At the HSE06-D3(BJ)//r²SCAN+rVV10 level, the etch step (*Si)(*SiH)2Si• + SF6(g) → (*Si)(*SiH)2SiF + SF5(g) (the dangling bond taking F from SF6) on slab of Si(110) whose top-layer atoms are each capped with one H (1.25 nm² cell) (remark: not checked against measurements) shows a reactant adsorption energy (negative if bound) of -0.18 eV, an energy of the separated products relative to the separated reactants of -1.35 eV, an energy of reaction from infinitely separated reactants to surface-bound products prior to desorption of -1.60 eV and an E$_{des}$ of the gaseous product of 0.25 eV.
According to r²SCAN+rVV10, a single GeSe sheet adopting the SnS crystal structure (at -4% biaxial strain, relaxed from a polar start) (remark: not checked against measurements; the polarization's branch is taken from another method; another form is lower than the polar one) has an in-plane 2D polarization of 517 pC/m and an effective charge per metal atom averaged over the polar displacement of 5.6 e.
At the r²SCAN+rVV10 level, calcium-doped wurtzite ZnS (8.33% of cation sites) (stress-free, one quasi-random Zn44Ca4S48 cell, uniform polarization reversal through the layered hexagonal structure) (remark: this method missed its lab check; real films switch at far lower fields) shows an intrinsic E$_c$ from the steepest slope of the path (forward) of 28.4 MV/cm and an intrinsic E$_c$ from the steepest slope of the path (backward) of 28.6 MV/cm.
At the harmonic transition-state theory on rev-vdW-DF2 level, Si$_2$H$_6$* → SiH$_3$SiH$_2$* + H* on the Si-terminated tetragonal MoSi$_2$(112) surface with 4.0 PF$_3$/nm² preadsorbed (1.24 nm² cell) (remark: this method missed its lab check on clean surfaces' barriers; the layer has a lower arrangement that the search missed; the surface itself rearranges; counts from the reactant's rearranged layer; the top may be too high, as its layer is in a higher form than the reactant's; the search may have missed a lower arrangement of the layer) shows a log10 of the reactive sticking probability at 300 °C, assuming no blocking by the layer of -3.7.
At the r²SCAN on r²SCAN+rVV10 geometries level, an O atom (bonded to H and C, and to Zr of the surface; donating an H bond to O) of intact adsorbed CF3COOH on clean ($\bar{1}$11)-oriented monoclinic ZrO$_2$ surface (coverage 0.75 per nm²) (remark: at best metastable, as a reacted form is lower; a bond of the surface opens) shows a net Bader charge of the oxygen atom in the ground state of -1.22 e, a Bader charge of O with the core hole (hole charge included) of -0.78 e and a Bader electron gain ΔN of the adsorbate in response to core ionization (overestimates the transferred charge) of 0.30.
At the optB88-vdW//rev-vdW-DF2 level, the reaction SiCl2I* → SiCl2* + I* on Co/Si-terminated CoSi2(110) (remark: not checked against measurements) shows a reaction energy with each species adsorbed separately of 0.01 eV.
According to r2SCAN, an O atom (bonded to 2 In and 1 Ga; 2.82 Å from the defect) at interstitial H (charge +1; as a hydroxyl; nearest metals Ga at 2.3 Å, In at 2.6 Å, In at 2.7 Å, In at 2.9 Å and In at 2.9 Å) in a-InGaZnO (In:Ga:Zn = 2:3:1) (remark: not checked against measurements; a learned potential made the glass; without the cell's charged background, about 0.2 eV higher per unit of positive charge; with the core hole its sign may differ) has an O 1s XPS binding energy shift (initial-state approximation) referenced to the mean of all O sites in the defect-free film of 0.15 eV and an initial-state ΔBE(O 1s) vs. the same atom without the defect of 0.00 eV.
At the LAK on r²SCAN geometries level, an O atom (bonded to 3 Ga; 3.71 Å from the defect) at an O vacancy holding one H (charge +1; as H on metal; the missing O was bonded to 3 Ga; nearest metals Ga at 1.8 Å, Ga at 2.1 Å, Ga at 2.4 Å, Ga at 3.2 Å and Ga at 3.5 Å) in Ga$_2$O$_3$ (amorphous) (remark: such values missed their lab check; a learned potential made the glass) shows a ¹⁷O C_Q of 4.97 MHz.
According to PBE0-D3(BJ)//ωB97X-D3(BJ), the gas-phase reaction Ta(OH)$_2$Cl$_3$ + H$_2$O → Ta(OH)$_3$Cl$_2$ + HCl (remark: the same calculation in ωB97M-V missed its lab check on activation energies; the saddle lies below the separated products) has an enthalpy of the singlet transition state relative to the separated reactants at 298 K of -2.0 kJ/mol.
According to RPBE, a near-interface As dangling bond backed by Al, Ga and In (one each) in an Al$_2$O$_3$ on As-terminated In$_{0.5}$Ga$_{0.5}$As(001) stack (1.1 Å into the In0.5Ga0.5As from interface 1, the upper As-terminated (001) face of In0.5Ga0.5As against Al2O3, total charge 0, reaction: among the atoms of As• + NH3, a step that breaks As-As and N-H and forms As-H and As-N) (remark: one path at one site in one model; a more direct path may be much lower; not checked against measurements) has a relative energy of the transition state (zero: separated neutral dangling bond and NH$_3$ gas molecule) of 1.56 eV.
At the harmonic transition-state theory on r²SCAN+rVV10//rev-vdW-DF2 level, the reaction ZrCpCl2* + Al(CH3)2Cl2* → Zr(CH3)CpCl2* + Al(CH3)Cl2* on Al-terminated D023-ZrAl3(110) (remark: the same calculation in rev-vdW-DF2 missed its lab check on barriers) shows a log10 of the forward reaction rate per site in s⁻¹ at unit coverages and 200 °C of -6.2, a log10 of the forward reaction rate per site in s⁻¹ at unit coverages and 300 °C of -3.0, a log10 of the forward reaction rate per site in s⁻¹ at unit coverages and 400 °C of -0.8 and a log10 of the site-normalized backward rate constant in s⁻¹ at unit coverages, 300 °C of -1.9.
At the r2SCAN level, a Si dangling bond (backed by three Si) near the interface of HfO2 on Si(001) (0.7 Å into the Si from interface 2, the lower (001) face of Si against HfO2, total charge 0, reaction: Si• + H2O → Si-OH + H) (remark: one path at one site in one model; the bonds that change differ from those named; the released atom ends up bonded, not free; only one step of a longer route, starting from an intermediate; not checked against measurements) shows an activation energy of the reverse reaction of 1.69 eV.
According to r2SCAN, an aluminum substitutional on germanium in alpha-quartz germania (net spin 2 μB at charge +1 and 1 μB at charge 0, in a metastable form at charge +1) (remark: one charge would lose its carrier to a band; from an extrapolated curve; such barriers missed their lab check, and real ones can be far lower) has a height of the crossing point above the initial-state minimum in the configuration coordinate diagram, hole capture at q = 0 of 0.15 eV and an activation barrier for capture of a hole at charge 0, Marcus model of 0.16 eV.
According to PBEsol, the band of the bend of CH bonded to two C and Ru (the 8th highest in wavenumber of 8 such; 2 modes per cell) at the reacting site after the step Ru(chd)(CO)3 → Ru(chd)(CO)2* + CO (chd = 1,3-cyclohexadiene) on α-cristobalite SiO2(101) with 4.9 single silanols per nm² (1.6 nm² cell) (remark: not checked against measurements; the product may have lower forms) has an absolute IR intensity A per cell (E-field perpendicular to the surface) of 4.2 km/mol.
According to r²SCAN+rVV10, a surface O atom (bonded to H and Si, and to Al of the adsorbate; donating an H bond to O; 0.1 Å above the adsorbate-free surface's top heavy atom) beside intact adsorbed AlMe3 on 4H-SiC(0001), with one OH on each top Si atom (coverage 1.02 per nm²) (remark: an idealized termination) has an O–H bond length of 1.00 Å, an O–Si bond length of 1.71 Å, an O–Al bond length to the adsorbate of 2.06 Å and a donated H-bond length (H···O) of 1.77 Å.
According to LAK on r²SCAN geometries, an O atom (bonded to 2 In and 1 Zn at 1.95 to 2.09 Å) in amorphous In-Zn-O with In:Zn = 5:1 (defect-free, quenched sample 5) (remark: such values missed their lab check; a learned potential made the glass) has a ¹⁷O C_Q of 4.24 MHz.
At the r²SCAN+rVV10 level, the reaction Zn(acac)* + F* + Hacac(g) → Zn(acac)2* + HF(g) at a top Zn atom (originally bonded to 5 F) on (101) facet of ZnF$_2$ (1.32 nm² cell) (remark: not checked against measurements; a state may be metastable) shows a reaction energy for uptake of the ligand of -0.22 eV.
According to LC-ωPBE-D3(BJ)/SMD//B3LYP-D4, the aqueous cleavage of the Si-N bond of Si(NH2)2(OH)-N(SiH3)2 (a cluster model of silicon nitride) by H2F3⁻ (3 further explicit waters, etchant at 1 mol/L, associative path) (remark: this method missed its lab check; the vibrations don't confirm a saddle) has a Gibbs energy of the third activated complex (Si-F bond forming) minus the summed Gibbs energies of the individual reactants at 25 °C of -23.2 kJ/mol.
According to r²SCAN+rVV10, the band of the Hf-O stretch of OH bonded to Hf (one mode per cell) at the reacting site before the step O-H* + Si2Cl6 → O-Si(SiCl3)Cl2* + HCl (SiCl3 = trichlorosilyl) on hydroxylated ($\bar{1}$11) face of monoclinic-phase HfO$_2$ with singly coordinated OH at 2.3 nm⁻² and bridging OH at 2.3 nm⁻² (1.3 nm² cell) has an average interatomic distance in the bonds that stretch of 2.037 Å and a longitudinal interatomic force constant (Cartesian IFC) of the bond of 12.6 eV/Å².
At the r²SCAN+rVV10 level, the etch step *Al + *OH + HCl(g) + H2O(g) → *Al-Cl + H2O(g) + H2O(g) (HCl turning OH into H2O, with H2O as the proton's relay) on AlN(0001), with OH on three in four of the top Al atoms and H2O on the rest (1.00 nm² cell) (remark: other bonds change too; the polar slab has an unscreened field; the product has a lower form; the surface is metastable, as it has a lower form) shows a zero-point energy correction to the reaction energy from separated reactants to separated products of 0.07 eV.
At the PW6B95-D3(BJ)//ωB97X-D3(BJ) level, the reactant adduct in the vapor-phase protolysis step Ta(OH)$_3$F$_2$ + H$_2$O → Ta(OH)$_4$F + HF (singlet) (remark: not checked against measurements) shows an enthalpy relative to the separated reactants at 298 K of -55.6 kJ/mol.
At the harmonic transition-state theory on RPBE//rev-vdW-DF2 level, the reaction Al(CH3)2Cl* → Al(CH3)Cl* + CH3* on Al-terminated γ-TiAl(110) precovered with 3.7 CH3CH(CH3)O per nm² (1.37 nm² cell) (remark: an adsorbed state may be short-lived; the layer rearranges into a higher form than its reference, and a lower one may exist; the search may have missed a lower arrangement of the layer; no saddle, as the path falls straight to the products; may be too fast, as any rise to the separated fragments isn't counted; the reactant is unbound in this method, so this means little) shows a log10 of the forward rate constant in s⁻¹ at 200 °C of -4.1, a log10 of the forward rate constant in s⁻¹ at 300 °C of -1.7 and a log10 of the forward rate constant in s⁻¹ at 400 °C of 0.0.
According to r²SCAN+rVV10//rev-vdW-DF2, (CH$_3$)$_3$CNH$_2$ adsorbate on Ir(111) predosed with 1.9 hfac per square nanometre (1.61 nm² cell, hfac: hexafluoroacetylacetonate) (remark: the same calculation in rev-vdW-DF2 missed its lab check on clean surfaces) has an adsorbate binding energy (negative = attractive) of -2.37 eV.
At the r2SCAN level, hydrogen interstitial near the heterointerface of an amorphous HfO$_2$ film on amorphous In$_2$O$_3$ (2.3 Å into the amorphous In2O3 from interface 1, bonded to 1 O at charge +1, bonded to 2 In at charge -1, Fermi level at the VBM of amorphous In2O3, against H2 molecules) (remark: one site in one model; includes a wider rearrangement of the stack; not checked against measurements) shows a ΔE$_f$, charge state +1 of -2.35 eV.
According to r²SCAN-D4/SMD//B3LYP-D4, the aqueous cleavage of the Ti-O bond of Ti(OH)3-OTi(OH)3 (a cluster model of TiO2) by F⁻ (6 further explicit waters, etchant at 1 mol/L, an alternative to the lowest path found, a path on which the metal first binds the new group) (remark: this method missed its lab check; the metal has fewer neighbors than in many solids, so may react far more easily than its film; the metal may hold too few waters; ωB97M-V's barriers on metals are below measured ones; forms with a further bridge, which can be much lower, were left out) has an effective activation Gibbs energy at 25 °C (maximum rise above the lowest preceding minimum, reactants included) of 42.6 kJ/mol.
According to rev-vdW-DF2//r²SCAN+rVV10, fluorinated MgO(111) with 13.1 bridging F per nm² and 1.1 adsorbed HF per nm² (0.92 nm² cell) has a shift of the vacuum level from the unmodified surface, relative to the potential deep in the slab of 0.80 eV.
According to PBEsol, substitutional Ti on the Ru site of the Σ9(221)[1$\bar{1}$0] symmetric tilt grain boundary in CsCl-type RuAl (1.25 solute atoms per nm²) (remark: not checked against measurements) has a segregation energy at the most favorable site relative to the corresponding bulk RuAl site, negative if segregating of -0.96 eV.
At the PBEsol on rescaled r²SCAN geometries level, an isolated 1.24 nm thick (111) slab of cubic nickel disilicide (NiSi$_2$) (space group Fm$\bar{3}$m) (12 atomic layers, both faces Si-terminated and cut 0.78 Å above the next Ni layer, with 8 N atoms/nm² adsorbed in an ordered layer on the top face, 300 K, current along [1-21]) (remark: not checked against measurements) shows a ballistic Landauer conductance per unit width at μ − E$_F$ = -0.2 eV of 7.31 G₀/nm, a ballistic Landauer conductance per unit width at μ − E$_F$ = -0.1 eV of 7.11 G₀/nm, a ballistic Landauer conductance per unit width at μ − E$_F$ = +0.1 eV of 7.35 G₀/nm and a ballistic Landauer conductance per unit width at μ − E$_F$ = +0.2 eV of 8.22 G₀/nm.
According to ωB97M-V/SMD//B3LYP-D4, the aqueous-phase reaction of H$_3$PO$_4$, aided by H$_3$O⁺, with the silicon nitride model compound Si(NH$_2$)F$_2$-N(SiH$_3$)$_2$ to break the Si–N bond (3 further explicit waters, etchant at 1 mol/L, its parts already together, associative path) (remark: this method missed its lab check) has an electronic energy of the reactant complex relative to the isolated reactants of -63.3 kJ/mol, an electronic energy ΔE of the first intermediate (an adduct) with the separated reactants as zero of -103.7 kJ/mol, an electronic energy of TS2 (Si–O bond formation) relative to separated reactants of -86.1 kJ/mol, a relative electronic energy of the second intermediate (adduct, separated reactants set to zero) of -118.0 kJ/mol, a ΔE$_{el}$ of the H-transfer transition state TS3 vs. separated reactants of -83.3 kJ/mol and a relative electronic energy of intermediate 3 (adduct, separated reactants as zero) of -142.6 kJ/mol.
At the r²SCAN+rVV10 + transition-state theory with a kT/h prefactor level, •Si≡(Ge,O,Si) dangling bond near the interface of the HfO$_2$/SiO$_2$/Si$_{0.5}$Ge$_{0.5}$(001) stack with the Si$_{0.5}$Ge$_{0.5}$ strained to Si (0.4 Å into the Si0.5Ge0.5 from interface 4, the lower (001) face of Si0.5Ge0.5 against SiO2, total charge 0, reaction: Si-H + HF → Si-F + H2) (remark: one path at one site in one model; not checked against measurements) shows a log10(k$_f$/s⁻¹) with zero-point energy correction at 125 °C of -5.7, a log10(k$_f$/s⁻¹) with zero-point energy correction at 400 °C of 2.1, a log10 of the ZPE-corrected reverse rate constant in s⁻¹ at 125 °C of -19.6 and a log10 of the ZPE-corrected reverse rate constant in s⁻¹ at 400 °C of -6.1.
According to HISS, the oxygen vacancy with an added fluorine atom near the interface of monoclinic HfO$_2$(001) deposited on amorphous SiO$_2$ (0.8 Å into the monoclinic HfO2 from interface 2) (remark: one site in one model; the same calculation in HSE06 missed its lab check) has a height of the +1/0 charge-state transition level above the valence band maximum of monoclinic HfO$_2$ of 5.78 eV.
According to TASK on r²SCAN+rVV10 geometries, γ-InSe (R3m) with Si on 2% of the In sites (3.4×10²⁰ cm⁻³) (bulk layered crystal, periodic array of neutral dopants, site beside 3 Se and 1 In (in its layer's lower half, along z), at the undoped r2SCAN+rVV10 lattice, site symmetry 3m, no spin-orbit coupling) (remark: not checked against measurements; another form is close in energy, and other methods may prefer it; the sampled k-points may miss some valleys) has a Fermi level referenced to the CBM in the charged, jellium-compensated undoped cell with as many conduction electrons of 0.628 eV.